With r2SCAN+rVV10, we obtain for the (100) face of cobalt niobium telluride (CoNbTe2) (P21/c, No. 14) an E_surf of 0.2 J/m2. Calculations on the (0001) face of Mn-Co-Al compound Mn2Co3Al (P-3m1, No. 164) with r2SCAN yield an E_surf of 2.7 J/m2. Calculations on the SeSiY2(001) surface (I41/amd, No. 141) with r2SCAN+rVV10 yield an E_surf of 0.9 J/m2. With r2SCAN+rVV10, we obtain for the AsHgSb(110) surface (I212121, No. 24) an E_surf of 0.4 J/m2. Calculations on the (0001) face of magnesium phosphide (Mg3P2) (P-3m1, No. 164) with r2SCAN yield an E_surf of 0.8 J/m2. Calculations on the (010) surface of Y2Ir2Ge (C2/c) with r2SCAN yield an E_surf of 1.4 J/m2. With r2SCAN, we obtain for the (0001) surface of Na2Pb2Ge2O7 (P-3) an E_surf of 0.3 J/m2. With r2SCAN, we obtain for the (110) face of Pd-In compound PdIn2 (Fm-3m, No. 225) an E_surf of 0.9 J/m2. With r2SCAN, we obtain for the (100) surface of CaAl4O7 (C2/c) an E_surf of 0.9 J/m2. With r2SCAN, we obtain for the AsMgPSi(110) surface (I212121, No. 24) an E_surf of 0.8 J/m2. With r2SCAN, we obtain for the HgLiPS4(101) surface (I-4, No. 82) an E_surf of 0.2 J/m2. Calculations on the (011) face of strontium silver oxide (Sr2Ag2O5) (Pna21, No. 33) with r2SCAN+U+rVV10 yield an E_surf of 0.9 J/m2.